DFT results

La3ScCo4Te4 (P-43m) was studied in DFT-PBEsol (remark: doubtful: it includes the strain energy of another functional's geometry), where its ScCoTe–LaCoTe mixing energy (F-43m endmembers as reference) equals 45.58 meV atom⁻¹.
The (110) surface of LaZn2 (Imma) (3.9 Å film) was studied in DFT-PBEsol, where its work function Φ equals 3.05 eV.
Within DFT-r2SCAN, a neutral Se-on-As antisite in LiAsSe2 (C2/m) (32-atom cell, from the pure elements) is found to have an E_form of 0.93 eV.
A neutral As monovacancy in As1 Cu1 Eu1 (P63/mmc) (supercell size: 24 atoms) was studied in DFT-r2SCAN, where its net spin magnetisation per cell equals 56.85 μ_B and its maximum local spin moment equals 6.519 μ_B.
As6 Ga1 In5 (Cm) was studied in DFT-PBE, where its wavenumber of the lowest-lying optical phonon at the Brillouin zone centre (negative if imaginary) equals 43.94 cm-1.
A sheet of Bi2 S1 Te2 was studied in DFT (LDA) (remark: doubtful: it includes the strain energy of another functional's geometry), where its mixing enthalpy ΔH_mix with respect to Bi2Te3 and Bi2S3 in the same 2D structure equals 31.60 meV atom⁻¹.
A Cd-on-Au substitution in Au3 K3 Sb2 (R-3m) (sublattice concentration 1/12) was studied in DFT (LDA) (remark: doubtful: a missing or small moment may come from starting with too little spin, or none), where its net spin magnetisation per cell equals 0.000 μ_B and its maximum local spin moment equals 0.000 μ_B.
Rh2CoNiTi3Al (Amm2) was studied in DFT-PBEsol, where its D(E) averaged from about 0.4 eV below to about 0.4 eV above EF equals 1.020 states/eV per atom, its DOS spin polarization near EF equals 7.83 % and its Rh2CoNiAl4–Rh2CoNiTi4 mixing energy (P4/mmm endmembers as reference) equals -8.042 meV atom⁻¹.